Calculated properties

Q: What does r²SCAN+rVV10 on rev-vdW-DF2 geometries give for an ordered monolayer of the phosphonic acid C10H6F17O3P (R-PO(OH)2 → RPO3H* + ½ H2, R = 1H,1H,2H,2H-perfluorodecyl) on clean Pd(111) (2.54 molecules per square nanometre, with 1 in the computational cell) (remark: not checked against measurements; r2SCAN+rVV10's magnetism here may be an artefact)?
A: The work function of the uncoated surface is 5.35 eV.

Q: What does rev-vdW-DF2 on r²SCAN+rVV10 geometries give for one H2 molecule in amorphous Y2Si2O7 (at one cell's lowest site, centred 2.52 Å from the nearest atom of the undisturbed glass, closest contact H to O 2.38 Å) (remark: not checked against measurements; a learned potential made the glass)?
A: The solution energy (from the free gas, negative if bound) is -0.03 eV.

Task: estimate the r²SCAN+rVV10 result for calcium-doped ZnS, hexagonal BN-like polymorph with planarity enforced, 33.3% cation-site doping (σ = 0, single SQS configuration, Zn₃₂Ca₁₆S₄₈).
Answer: effective coordination number of Zn 3.6, mean bond length of Zn 2.359 Å, effective coordination number of Ca 4.8, mean bond length of Ca 2.716 Å, effective coordination number of S 3.6 and mean bond length of S 2.438 Å

Q: What does r2SCAN meta-GGA give for a phosphorus–aluminum defect pair (P(C)–Al(Si)) in 4H-silicon carbide (4H polytype, charge 0, on the C site with 4 Si at 1.89 Å and the Si site with 4 C at 1.88 to 1.89 Å, atom: P with 3 Si at 2.13 Å and 1 Al at 2.23 Å, part of the defect)?
A: The Bader charge of P (ground state) is -2.05 e.